* amorphous SiO2 with a surface OH density of 4.1 nm⁻², reaction O-H* + Si2H6 → O-SiH2(SiH3)* + H2 (first ligand exchange), simulation cell of area 1.45 nm²: r²SCAN+rVV10 (remark: one patch of a glass that a learned potential made; charges from the smooth valence density) atoms-in-molecules (Bader) charge on the reacting silicon in the activated complex 2.13 e
* amorphous Si3N4 with 4.3 NH2 and 4.3 NH per nm², reaction C6H5S* + H2 → PhSH + H* at a full inhibitor layer of benzenethiol (bound by PhSH + NH2* → C6H5S* + NH3; 3.4 per nm²), 1.16 nm² cell: r²SCAN+rVV10 (remark: one patch of a glass that a learned potential made; the slab has a lower form) qB(reacting Si, TS) from Bader charge analysis 3.09 e, qB(reacting S, TS) from Bader charge analysis -0.37 e